Simulation summary

HIO3 [#19] by DFT (r2SCAN) => net magnetic moment μ 0.0 Bohr magnetons per atom
MgZrF6 [Fm-3m] by DFT (r2SCAN) => shear modulus 39 GPa, elastic modulus (E) 102 GPa
Ta3AlC [#63] by DFT (r2SCAN) => compression modulus 220 GPa
ScTi2N2 [C2/m] by DFT (r2SCAN) => compression modulus 187 GPa
BaCaGe [#62] by DFT (r2SCAN) => formation energy -0.7 eV per atom
CaMgS2 [#166] by DFT (r2SCAN) => shear modulus 45 GPa, elastic modulus (E) 112 GPa
ScAsO3 [#161] by DFT (r2SCAN) => crystallographic density Dx 4.47 g/cm^3, energy relative to the most stable decomposition products 251 meV/atom, E_coh 5.39 eV per atom
Ba2Mg(BO3)2 [#166] by DFT (r2SCAN) => net magnetic moment μ 0.0 Bohr magnetons per atom
MgCdSe2 [Pmn21], light: 450, lifetime: 1, gap: HSE06, bands: semilocal, hole mobility: 10 by HSE06, with r2SCAN's spin-orbit correction (remark: with an input set by hand) => theoretical cell absorber Eg 2.33 eV
antiperovskite Ca3SbN (110) by r2SCAN+rVV10 => ionization potential (IP) 2.0 eV
CuMn2O6 [#162] by r2SCAN+U => crystallographic density Dx 5.26 g/cm^3, energy relative to the most stable decomposition products 151 meV/atom, N(EF) 0.41 per eV per atom
Rb3(CO3)F [#167] by r2SCAN+rVV10, harmonic => lowest zone-centre optical mode frequency calculated with r2SCAN (negative if imaginary) 46 cm^-1, highest optical phonon frequency at the Gamma point calculated with r2SCAN without LO/TO splitting 1396 cm^-1, lowest r2SCAN phonon frequency at zone-boundary points q = G/2 (negative if imaginary) 27 cm^-1, largest imaginary phonon frequency (r2SCAN, given as negative, 0 if none) 0 cm^-1, highest lattice vibrational frequency from the r2SCAN meta-GGA 1441 cm^-1, phonon DOS centroid (r2SCAN) 347 cm^-1